DFT results

When GaCoSr₂O₅ [Cc] is calculated with r2SCAN+U, the crystal density is 5.28 g/cm3 and the energy above the convex hull of competing phases is 3 meV/atom.
We ran r2SCAN on SnFe₂U₂ [P4/mbm] and found that its crystal density is 12.31 g/cm3, its energy above the convex hull of competing phases is 94 meV/atom and its E_coh is 4.71 eV/atom.
When Li₂N₃Cl [Pmn2₁] is calculated with PBE, the crystal density is 1.38 g/cm3, the energy above the convex hull of competing phases is 18 meV/atom and the E_coh is 4.11 eV/atom.
When Mn₂Na₂OSe₂ [I4/mmm] is calculated with r2SCAN, the crystal density is 4.25 g/cm3, the energy above the convex hull of competing phases is 7 meV/atom and the E_coh is 3.75 eV/atom.